With HSE06 on r²SCAN+rVV10 geometries, we obtain for an anatase TiO2 supercell of 8 formula units with 1 O replaced by N and 1 H added interstitially (lowest-energy arrangement identified, zero stress, space group Cm (No. 8)) (remark: not checked against measurements) a calculated band gap of 3.41 eV.

With DD-PBE0 on r²SCAN+rVV10 geometries, we obtain for anatase TiO2 with 2 La for Ti and 1 W for Ti in 8 formula units (lowest arrangement found, stress-free, space group P1) (remark: not checked against measurements; the anatase cell is probably only metastable; the anatase cell is partly reconstructed) a calculated band gap of 4.22 eV.

With r²SCAN, we obtain for B-substituted wurtzite GaN (16.7% cation-site substitution) ((0001) thin film under +2% biaxial strain, one quasirandom Ga40B8N48 supercell) (remark: the same calculation in HSE06 missed its lab check) a calculated band gap (counting any defect levels) of 2.15 eV.

Calculations on gallium-doped ZrO2, monoclinic P21/c polymorph, 6.25% cation-site substitution, 1.56% of O sites vacant as compensation (ε_xx = ε_yy = -1% referred to the polar phase's (001) plane, this phase's own lowest-energy orientation, one SQS realization, Zr30Ga2O63) with r²SCAN+rVV10 (remark: not checked against measurements) yield a calculated band gap (counting any defect levels) of 4.13 eV.

With HSE, we obtain for polar orthorhombic HfO2 (space group Pca2_1) with 3.12% of the cations replaced by Si and 3.12% by Sn (zero stress, one Hf30SiSnO64 special quasirandom structure (SQS)) (remark: not checked against measurements) a calculated band gap (counting any defect levels) of 5.74 eV.

With HSE06 on r²SCAN+rVV10 geometries, we obtain for magnesium-doped HfO2, monoclinic P21/c polymorph, 3.12% cation-site substitution, 1.56% of O sites vacant as compensation (ε_xx = ε_yy = -3% referred to the polar phase's (001) plane, this phase's own lowest-energy orientation, one SQS realization, Hf31MgO63) (remark: not checked against measurements) a calculated band gap (counting any defect levels) of 5.56 eV.

Calculations on antipolar orthorhombic Pbca ZrO2 (-2% biaxial strain relative to the polar phase's (001) plane, lowest-energy orientation for this phase) with HSE06 on r²SCAN+rVV10 geometries (remark: not checked against measurements) yield a calculated band gap of 5.43 eV.

With HSE06 on r²SCAN+rVV10 geometries, we obtain for Pca21-phase Hf0.5Zr0.5O2 doped with 3.12% La and 3.12% Ga (cation-site basis) and containing 1.56% compensating O vacancies (O-site basis) (zero stress, one Hf15Zr15LaGaO63 special quasirandom structure (SQS)) (remark: not checked against measurements) a calculated band gap (counting any defect levels) of 5.10 eV.